Relaxed structures from a DFT study of a free-standing (110) film of 6 cation layers cut from rutile (P42/mnm) TiO2; 2×1 cell, bare, doped with 2 Lu for Ti and 1 O vacancy per 38 Å² cell

They can include metastable forms, forms that only their symmetry keeps from distorting, and reference structures, such as a clean host or a free molecule. Many lattices were held, and may come from another functional. Learned potentials proposed many of the starting structures, and made any amorphous part.

A film (2 Lu, 47 O and 22 Ti atoms), relaxed in r2SCAN+rVV10:
71
Lattice="5.9013 0 0 0 6.4826 0 0 0 33" pbc="T T F"
O 0.091 3.107 7.007
O 3.041 3.107 7.007
Ti 1.567 3.11 8.067
Ti 4.517 3.11 8.067
O 1.565 1.086 8.161
O 4.517 1.086 8.161
O 1.565 5.13 8.155
O 4.517 5.13 8.155
Ti 0.09 6.35 8.491
Ti 3.041 6.35 8.496
O 0.09 3.106 9.555
O 3.041 3.106 9.556
O 0.09 6.339 10.286
O 3.041 6.339 10.286
Ti 0.09 3.091 11.383
Ti 3.041 3.091 11.385
O 1.566 1.81 11.539
O 4.516 1.809 11.54
O 1.565 4.385 11.546
O 4.516 4.385 11.546
Ti 1.557 6.329 11.679
Ti 4.525 6.329 11.679
O 0.09 6.339 12.834
O 3.041 6.338 12.838
O 0.09 3.092 13.541
O 3.041 3.093 13.545
Ti 1.56 3.093 14.744
Ti 4.519 3.094 14.745
O 1.569 1.109 14.818
O 4.512 1.109 14.816
O 1.569 5.077 14.816
O 4.512 5.077 14.814
Ti 3.041 6.336 14.871
Ti 0.089 6.334 14.969
O 0.09 3.092 16.088
O 3.042 3.09 16.099
O 0.087 6.336 16.817
O 3.043 6.33 16.807
Ti 0.082 3.091 18.026
Ti 3.037 3.096 18.005
O 1.564 1.81 18.07
O 4.519 1.813 18.08
O 1.569 4.368 18.063
O 4.512 4.366 18.072
Ti 1.619 6.335 18.109
Ti 4.455 6.335 18.123
O 3.036 6.346 19.331
O 0.09 6.296 19.355
O 0.107 3.097 20.02
O 3.027 3.103 20.07
Ti 1.494 3.064 21.222
Ti 0.077 6.267 21.17
O 1.496 1.103 21.399
O 4.58 1.098 21.415
Ti 4.387 3.078 21.438
O 4.475 5.093 21.416
O 1.572 5.089 21.452
Ti 3.032 6.384 21.685
O 0.068 3.226 22.527
O 3.065 2.959 22.675
O 3.075 0.007 23.463
O 5.739 5.358 24.104
O 0.809 1.654 24.249
Ti 0.263 3.517 24.388
Lu 2.977 1.836 24.817
Lu 3.478 5.219 25.13
Ti 0.332 0.241 25.215
O 1.884 3.737 25.241
O 4.582 3.304 25.261
O 4.562 0.478 25.885
O 1.962 0.096 25.993

A film (2 Lu, 47 O and 22 Ti atoms), relaxed in r2SCAN+rVV10:
71
Lattice="5.9013 0 0 0 6.4826 0 0 0 33.1" pbc="T T F"
O 0.088 3.133 7.018
O 3.039 3.133 7.018
Ti 1.563 3.131 8.078
Ti 4.514 3.131 8.078
O 1.563 1.11 8.163
O 4.516 1.11 8.163
O 1.563 5.154 8.167
O 4.516 5.154 8.167
Ti 0.089 6.373 8.494
Ti 3.04 6.373 8.5
O 0.09 3.134 9.566
O 3.04 3.134 9.566
O 0.09 6.381 10.29
O 3.04 6.381 10.29
Ti 0.091 3.151 11.394
Ti 3.041 3.151 11.397
O 1.565 4.428 11.548
O 4.516 4.428 11.548
O 1.566 1.852 11.553
O 4.516 1.852 11.553
Ti 1.557 6.397 11.68
Ti 4.525 6.397 11.68
O 0.09 6.38 12.836
O 3.041 6.38 12.838
O 0.091 3.14 13.549
O 3.043 3.141 13.552
O 1.572 1.155 14.815
O 4.514 1.155 14.815
Ti 1.558 3.137 14.755
Ti 4.517 3.136 14.755
O 1.572 5.124 14.816
O 4.515 5.123 14.817
Ti 3.042 6.369 14.863
Ti 0.091 6.388 14.961
O 0.094 3.14 16.094
O 3.044 3.14 16.108
O 0.095 6.384 16.812
O 3.046 6.384 16.802
Ti 0.085 3.152 18.038
Ti 3.042 3.152 18.023
O 1.572 1.864 18.076
O 4.52 1.867 18.078
O 1.572 4.422 18.075
O 4.519 4.42 18.076
Ti 1.626 6.397 18.1
Ti 4.461 6.397 18.109
O 0.093 6.38 19.338
O 3.048 6.387 19.326
O 0.099 3.141 20.027
O 3.036 3.143 20.094
Ti 0.103 6.376 21.144
Ti 1.473 3.138 21.229
O 1.541 1.151 21.392
O 4.555 1.151 21.425
O 1.55 5.131 21.393
O 4.546 5.132 21.427
Ti 4.366 3.138 21.491
Ti 3.051 6.385 21.644
O 0.063 3.157 22.559
O 3.035 3.123 22.736
O 3.103 6.393 23.415
O 0.784 1.346 24.157
O 0.776 5.003 24.157
Ti 0.32 3.177 24.455
Lu 3.038 1.507 24.931
Lu 3.039 4.854 24.973
O 4.564 3.179 25.161
Ti 0.36 6.419 25.182
O 1.842 3.174 25.568
O 4.515 6.426 25.673
O 1.938 6.421 26.082

A film (2 Lu, 47 O and 22 Ti atoms), relaxed in r2SCAN+rVV10:
71
Lattice="5.9013 0 0 0 6.4826 0 0 0 33.7" pbc="T T F"
O 0.162 3.115 6.987
O 3.112 3.115 6.989
Ti 1.636 3.116 8.047
Ti 4.59 3.116 8.047
O 1.636 1.095 8.149
O 4.588 1.094 8.148
O 1.637 5.136 8.147
O 4.587 5.136 8.147
Ti 0.162 6.356 8.486
Ti 3.112 6.357 8.484
O 0.161 3.114 9.541
O 3.112 3.113 9.533
O 0.161 6.353 10.275
O 3.112 6.353 10.274
Ti 3.112 3.109 11.348
Ti 0.163 3.109 11.37
O 1.638 1.827 11.532
O 4.586 1.826 11.532
O 1.638 4.395 11.532
O 4.585 4.396 11.532
Ti 1.637 6.349 11.677
Ti 4.586 6.349 11.677
O 0.161 6.35 12.825
O 3.111 6.353 12.825
O 3.115 3.116 13.533
O 0.162 3.117 13.552
Ti 4.596 3.116 14.695
O 1.63 1.136 14.81
O 4.59 1.137 14.797
Ti 1.701 3.115 14.759
O 1.635 5.095 14.82
O 4.586 5.093 14.807
Ti 0.153 6.357 14.931
Ti 3.116 6.357 14.941
O 0.158 3.117 16.109
O 3.091 3.106 16.104
O 0.129 6.369 16.799
O 3.136 6.388 16.792
Ti 0.134 3.164 17.909
Ti 1.639 0.012 17.991
O 1.602 1.87 18.121
Ti 3.134 3.105 18.117
O 4.587 4.381 18.053
O 4.615 1.851 18.197
O 1.601 4.377 18.207
Ti 4.615 6.354 18.321
O 0.24 6.249 19.332
O 3.048 6.241 19.289
O 3.086 3.231 20.025
O 0.034 3.516 20.494
Lu 1.737 4.902 20.536
Ti 4.418 3.245 21.354
O 1.77 0.248 21.667
O 4.508 1.371 21.673
O 3.656 4.965 21.826
Ti 3.42 0.109 22.547
Lu 0.534 1.4 22.917
O 2.188 2.951 23.136
O 5.238 3.288 23.224
O 4.955 0.135 23.927
O 2.252 0.19 24.125
Ti 2.271 3.233 24.845
Ti 5.174 3.455 24.973
O 0.725 2.012 25.179
O 3.691 4.582 25.22
O 0.839 4.529 25.322
O 3.769 2.135 25.439
Ti 3.848 0.157 25.554
Ti 0.958 6.473 25.654
O 5.287 0.03 26.609
O 2.338 0.064 26.713

A film (2 Lu, 47 O and 22 Ti atoms), relaxed in r2SCAN+rVV10:
71
Lattice="5.9013 0 0 0 6.4826 0 0 0 33.8" pbc="T T F"
O 0.569 3.68 7.031
O 3.52 3.68 7.024
Ti 2.044 3.699 8.084
Ti 4.99 3.7 8.086
O 2.046 1.685 8.237
O 4.987 1.685 8.245
O 2.033 5.723 8.158
O 5 5.723 8.166
Ti 3.51 0.435 8.542
Ti 0.565 0.461 8.545
O 0.576 3.72 9.587
O 3.53 3.762 9.574
O 0.568 0.408 10.334
O 3.485 0.358 10.324
Ti 0.587 3.618 11.396
Ti 3.521 3.664 11.392
O 2.072 2.382 11.452
O 4.989 2.402 11.574
O 5.022 4.945 11.644
Ti 4.967 0.335 11.672
O 2.024 4.961 11.712
Ti 2.008 0.429 11.827
O 0.473 0.531 12.9
O 3.528 0.626 12.869
O 3.592 3.596 13.505
O 0.726 3.212 13.564
Lu 4.977 2.061 14.381
Ti 2.159 3.597 14.537
O 1.654 5.264 15.242
O 4.185 6.419 15.233
O 2.954 2.25 15.619
O 0.624 0.982 15.701
Ti 2.409 0.45 15.896
Ti 5.667 5.622 15.865
O 5.424 3.757 16.014
O 2.558 6.317 17.601
O 5.522 5.996 17.674
Lu 5.512 3.116 18.046
O 1.163 1.716 18.7
O 3.974 1.716 18.672
O 1.252 4.286 18.799
O 3.886 4.289 18.817
Ti 4.031 6.248 18.985
Ti 1.105 6.257 19.032
Ti 2.567 2.957 19.108
O 2.572 6.276 20.216
O 5.509 6.287 20.196
O 2.562 2.935 20.967
O 5.51 2.977 20.993
Ti 1.035 2.999 22.124
Ti 4.087 3 22.126
O 1.089 4.939 22.21
O 4.032 4.939 22.215
O 1.085 1.026 22.257
O 4.036 1.026 22.261
Ti 2.562 6.236 22.401
Ti 5.511 6.239 22.391
O 2.558 2.996 23.519
O 5.511 2.993 23.521
O 2.558 6.2 24.228
O 5.51 6.199 24.22
Ti 2.557 2.971 25.292
Ti 5.508 2.969 25.328
O 1.077 1.746 25.626
O 4.037 1.746 25.625
O 1.077 4.186 25.654
O 4.037 4.186 25.652
Ti 1.08 6.207 25.717
Ti 4.031 6.207 25.716
O 2.557 6.215 26.776
O 5.507 6.216 26.775

A film (2 Lu, 47 O and 22 Ti atoms), relaxed in r2SCAN+rVV10:
71
Lattice="5.9013 0 0 0 6.4826 0 0 0 33.7" pbc="T T F"
O 0.391 3.505 6.984
O 3.341 3.506 6.984
Ti 1.867 3.515 8.043
Ti 4.817 3.515 8.043
O 1.861 1.493 8.135
O 4.821 1.493 8.134
O 1.861 5.535 8.107
O 4.822 5.535 8.105
Ti 0.39 0.27 8.431
Ti 3.341 0.269 8.467
O 0.388 3.522 9.539
O 3.341 3.522 9.53
O 0.388 0.244 10.238
O 3.342 0.242 10.24
Ti 0.388 3.484 11.367
Ti 3.337 3.488 11.357
O 1.864 2.211 11.497
O 4.814 2.211 11.502
O 1.867 4.781 11.543
O 4.811 4.78 11.549
Ti 1.812 0.242 11.632
Ti 4.865 0.242 11.635
O 0.39 0.26 12.766
O 3.337 0.299 12.793
O 3.33 3.443 13.542
O 0.394 3.432 13.561
Ti 3.334 0.275 14.651
Ti 4.797 3.46 14.724
Ti 1.872 3.469 14.772
O 2.013 5.426 14.945
O 4.652 5.429 14.964
O 1.929 1.516 15.085
O 4.738 1.516 15.054
Lu 0.389 0.121 15.718
O 0.382 3.709 16.082
O 3.348 3.395 16.156
O 0.485 5.939 17.744
Ti 3.506 2.758 17.853
Ti 0.247 4.071 17.892
O 5.292 2.222 18.04
O 2.963 0.955 18.124
O 1.729 3.269 18.518
O 4.264 4.42 18.519
Ti 3.764 6.094 19.208
Lu 0.942 1.144 19.367
O 2.332 6.091 20.241
O 5.196 6.473 20.187
O 5.461 2.661 20.843
O 2.404 2.565 20.875
Ti 3.925 2.764 21.916
O 3.905 4.713 22.028
Ti 0.967 2.861 22.074
O 0.908 4.731 22.094
O 0.939 0.792 22.177
O 3.856 0.81 22.298
Ti 5.341 6.056 22.346
Ti 2.407 6.014 22.351
O 2.448 2.834 23.419
O 5.364 2.785 23.409
O 2.399 5.9 24.168
O 5.353 5.942 24.155
Ti 2.423 2.744 25.2
Ti 5.368 2.718 25.197
O 0.946 1.494 25.492
O 3.886 1.494 25.501
O 0.932 3.938 25.58
O 3.9 3.938 25.589
Ti 0.944 5.96 25.655
Ti 3.89 5.96 25.657
O 2.412 5.984 26.716
O 5.363 5.984 26.71

A film (2 Lu, 47 O and 22 Ti atoms), relaxed in r2SCAN+rVV10:
71
Lattice="5.9013 0 0 0 6.4826 0 0 0 33.1" pbc="T T F"
O 0.149 3.377 6.991
O 3.098 3.379 6.986
Ti 1.626 3.376 8.048
Ti 4.571 3.376 8.047
O 1.623 1.357 8.188
O 4.575 1.357 8.186
O 1.622 5.398 8.19
O 4.576 5.398 8.187
Ti 0.148 0.137 8.534
Ti 3.099 0.134 8.547
O 0.146 3.383 9.531
O 3.101 3.378 9.536
O 0.145 0.145 10.33
O 3.102 0.137 10.333
Ti 0.148 3.389 11.336
Ti 3.092 3.39 11.359
O 1.616 2.096 11.536
O 4.58 2.098 11.549
O 1.625 4.672 11.536
O 4.57 4.671 11.552
Ti 1.605 0.151 11.743
Ti 4.589 0.152 11.744
O 0.149 0.11 12.889
O 3.096 0.184 12.92
O 0.159 3.378 13.491
O 3.075 3.378 13.492
Ti 4.54 3.395 14.585
Ti 1.508 3.37 14.773
O 1.534 1.379 14.923
O 4.655 1.386 14.924
O 1.673 5.36 14.926
O 4.518 5.364 14.914
Ti 3.106 0.194 14.972
Ti 0.161 0.074 15.246
O 3.119 3.243 15.941
O 0.126 3.495 16.051
O 3.072 0.436 16.907
O 0.205 6.306 17.106
Ti 3.369 2.659 17.616
O 1.662 2.71 18.105
Lu 0.301 4.35 18.053
O 4.086 4.328 18.079
Ti 3.896 6.236 18.416
O 4.601 1.582 18.52
Lu 0.754 1.045 19.047
O 2.491 6.214 19.515
O 5.505 5.843 19.629
O 5.795 3.004 20.265
O 2.709 2.907 20.374
Ti 4.231 2.893 21.343
O 1.126 0.941 21.371
O 4.186 0.941 21.493
Ti 1.295 3.004 21.55
O 4.081 4.851 21.638
O 1.24 4.88 21.668
Ti 5.565 6.059 21.71
Ti 2.659 6.217 21.732
O 5.643 2.878 22.844
O 2.744 2.823 22.876
O 2.656 6.294 23.536
O 5.62 6.194 23.555
Ti 5.647 2.952 24.631
Ti 2.705 2.924 24.655
O 1.226 4.178 24.914
O 4.162 4.178 24.926
O 1.206 1.734 25.016
O 4.183 1.733 25.027
Ti 1.214 6.195 25.044
Ti 4.184 6.195 25.048
O 2.689 6.164 26.091
O 5.639 6.17 26.114
